Calculated properties

compound & symmetry & system & theory & remark & lowest principal value of the force dipole tensor (positive when it dilates the crystal) [eV] & second-largest principal component of the elastic dipole tensor (positive if the defect expands the lattice) [eV] & elastic dipole tensor, max. principal value (> 0 for expansion) [eV] \\
\hline
B20 CoSi & P2$_{1}$3, No. 198 & point defect Al$_{Si}$ & r2SCAN & not checked against measurements & 2.7 & 2.7 & 5.4 \\